Crystal & System & Method & Remark & Shortest bond length O-Ti [Å] & Longest bond length O-Ti [Å] & Bond length O-Hf (to the adsorbate) [Å] \\
\hline
(001)-oriented anatase TiO2 after surface hydroxylation (4.7 × 10¹⁴ terminal OH groups/cm²) & surface O atom (bonded to 2 Ti, and to Hf of the adsorbate; 1.1 Å below the adsorbate-free surface's top heavy atom) beside intact adsorbed Hf(OMe)4, at a coverage of 0.78/nm² & r2SCAN+rVV10 & the real surface's full reconstruction is left out & 1.83 & 2.03 & 2.12 \\